Simulation summary

MACE-MPA-0 (machine-learned potential) gives HfAuPtZn (F-43m) a c11 of 166.1 GPa, a c12 of 115.3 GPa, a c13 of 146.0 GPa, a c33 of 149.6 GPa and a c44 of 38.20 GPa.
MACE-MPA-0 (machine-learned potential) gives Ca3PtO4 (I4/mmm) a c11 of 265.8 GPa, a c12 of 106.5 GPa, a c13 of 9.83 GPa, a c33 of 142.6 GPa and a c44 of -28.34 GPa.
SevenNet-l3i5 (machine-learned potential) gives Ta8Si3C (P-3m1) a c11 of 202.5 GPa, a c12 of 130.5 GPa, a c13 of 190.3 GPa, a c33 of 237.8 GPa, a c44 of 70.14 GPa and a max. Γ phonon freq. (computed cell) of 476.2 1/cm.
r²SCAN predicts that CoFe7 (Fm-3m) (remark: doubtful) has a c11 of 39.38 GPa, a c12 of 252.7 GPa and a c44 of -14.77 GPa.
PBEsol gives Pb3Nb2O8 (R-3m) (remark: doubtful: the cell is unstable against strain in DFT) a c11 of 83.00 GPa, a c12 of 59.08 GPa, a c13 of 73.76 GPa, a c33 of 202.9 GPa and a c44 of -13.76 GPa.
PET-OMat-S (machine-learned potential) predicts that Os2N (P6_3/mmc) (remark: doubtful: the cell is unstable against strain in DFT) has a c11 of 557.7 GPa, a c12 of 190.9 GPa, a c13 of 295.9 GPa, a c33 of 606.9 GPa and a c44 of -95.31 GPa.
PET-MAD-S 1.6 (machine-learned potential) predicts that Zn2InN (P63/mmc) (remark: doubtful: the cell is unstable against strain in DFT) has a c11 of 132.9 GPa, a c12 of 87.73 GPa, a c13 of 42.08 GPa, a c33 of 125.9 GPa and a c44 of -28.94 GPa.
PBEsol gives NaRbTeSe (P3m1) (remark: doubtful: the cell is unstable against strain in DFT) a c11 of 20.53 GPa, a c12 of 21.94 GPa, a c13 of -3.84 GPa, a c33 of 51.76 GPa and a c44 of -40.61 GPa.
PET-OMAD-S (machine-learned potential) predicts that ordered In0.5Al0.5Zn (P4/mmm) has a c11 of 79.57 GPa, a c12 of 60.16 GPa, a c13 of 51.72 GPa, a c33 of 92.16 GPa and a c44 of -7.10 GPa.
PBEsol predicts that BaAg2F8 (I422) (remark: doubtful: the cell is unstable against strain in DFT) has a c11 of 26.47 GPa, a c12 of 19.20 GPa, a c13 of 21.53 GPa, a c33 of 58.28 GPa and a c44 of -19.16 GPa.
PET-OMAD-S (machine-learned potential) gives dititanium nitride (R-3m) (remark: doubtful: the cell is unstable against strain in DFT) a c11 of 310.3 GPa, a c12 of 92.17 GPa, a c13 of 81.68 GPa, a c33 of 362.9 GPa and a c44 of 3.67 GPa.
PET-MAD-S 1.6 (machine-learned potential) predicts that CsBrI2 (R-3m) has a c11 of 15.57 GPa, a c12 of 6.71 GPa, a c13 of -1.95 GPa, a c33 of 29.52 GPa and a c44 of 1.11 GPa.
EAM (force field) gives TiPtCuAl (F-43m) a c11 of 74.41 GPa, a c12 of 113.6 GPa and a c44 of 48.08 GPa.
MACE-MPA-0 (machine-learned potential) predicts that ordered ZrSi1.5Ge0.5C2 (I-4m2) has a c11 of 207.5 GPa, a c12 of 49.03 GPa, a c13 of 121.5 GPa, a c33 of 218.0 GPa and a c44 of -11.14 GPa.
LDA predicts that MgZr2In (Fm-3m) (remark: doubtful: the cell is unstable against strain in DFT) has a c11 of 83.13 GPa, a c12 of 107.3 GPa and a c44 of 68.91 GPa.
PBEsol predicts that NaBrF2 (P6_3/mmc) (remark: doubtful: the cell is unstable against strain in DFT) has a c11 of 38.14 GPa, a c12 of 13.73 GPa, a c13 of 21.20 GPa, a c33 of 72.99 GPa and a c44 of -6.28 GPa.
SevenNet-0 (machine-learned potential) gives ZnNi2Sb (Fm-3m) a c11 of 121.4 GPa, a c12 of 126.0 GPa and a c44 of 15.54 GPa.
PBEsol predicts that Na2HgS2 (I4/mmm) has a c11 of 43.51 GPa, a c12 of 15.36 GPa, a c13 of 7.38 GPa, a c33 of 72.71 GPa and a c44 of -5.91 GPa.
PBEsol gives K2PbZnF6 (Fm-3m) (remark: doubtful: the cell is unstable against strain in DFT) a c11 of 110.9 GPa, a c12 of 33.18 GPa and a c44 of -42.42 GPa.
MACE-MPA-0 (machine-learned potential) predicts that ordered Cs0.5Na0.5H (R3m) has a c11 of 24.69 GPa, a c12 of 15.07 GPa, a c13 of 6.12 GPa, a c33 of 37.08 GPa and a c44 of 6.03 GPa.
MACE-MPA-0 (machine-learned potential) gives VFe2Cu (I-4m2) a c11 of 138.5 GPa, a c12 of 152.6 GPa, a c13 of 110.8 GPa, a c33 of 160.5 GPa and a c44 of 85.94 GPa.
PET-MAD-S 1.6 (machine-learned potential) gives Sr2SiN2F2 (P-3m1) a c11 of 82.38 GPa, a c12 of 40.11 GPa, a c13 of 47.99 GPa, a c33 of 143.6 GPa and a c44 of -1.11 GPa.
PBEsol predicts that Na2ScCl5 (P4/mmm) (remark: doubtful: the cell is unstable against strain in DFT) has a c11 of 33.44 GPa, a c12 of 3.09 GPa, a c13 of 2.88 GPa, a c33 of 69.68 GPa and a c44 of -21.43 GPa.
BEEF-vdW predicts that InAlGe2 (P4/mmm) (remark: doubtful: the cell is unstable against strain in DFT) has a c11 of 28.13 GPa, a c12 of 54.02 GPa, a c13 of 28.96 GPa, a c33 of 42.32 GPa and a c44 of 14.75 GPa.
SevenNet-0 (machine-learned potential) gives TaZn3 (P4/mmm) (remark: doubtful: it relaxed to a cell whose proportions differ from the given one's by over 8%) a c11 of 145.1 GPa, a c12 of 170.8 GPa, a c13 of 126.6 GPa, a c33 of 166.6 GPa and a c44 of 13.23 GPa.
PET-MAD-S 1.6 (machine-learned potential) predicts that LiZn2GaCd (I-4m2) (remark: doubtful: the cell is unstable against strain in DFT) has a c11 of 32.73 GPa, a c12 of 66.77 GPa, a c13 of 42.57 GPa, a c33 of 100.2 GPa and a c44 of 14.22 GPa.
PET-OMAD-S (machine-learned potential) predicts that NaCaP (P4/nmm) (remark: doubtful: the cell is unstable against strain in DFT) has a c11 of 45.53 GPa, a c12 of 1.51 GPa, a c13 of 22.44 GPa, a c33 of 43.86 GPa and a c44 of -8.98 GPa.
PET-OMAD-S (machine-learned potential) gives Au3BiS4 (I-42m) a c11 of 70.64 GPa, a c12 of 86.56 GPa, a c13 of 74.80 GPa, a c33 of 77.38 GPa and a c44 of 4.27 GPa.
HSE06 gives Rb2NaBeF6 (Fm-3m) a c11 of -11.56 GPa, a c12 of 71.72 GPa and a c44 of 12.17 GPa.
SevenNet-0 (machine-learned potential) predicts that Na2CoO2 (R-3m) has a c11 of 63.80 GPa, a c12 of 64.09 GPa, a c13 of 0.31 GPa, a c33 of 0.53 GPa and a c44 of -0.07 GPa.
PET-MAD-S 1.6 (machine-learned potential) predicts that AuZn2Ga (P4/mmm) has a c11 of 73.59 GPa, a c12 of 77.59 GPa, a c13 of 76.14 GPa, a c33 of 209.1 GPa and a c44 of 39.49 GPa.
SevenNet-l3i5 (machine-learned potential) gives ZrIrCuAl (F-43m) a c11 of 173.3 GPa, a c12 of 185.1 GPa and a c44 of 4.54 GPa.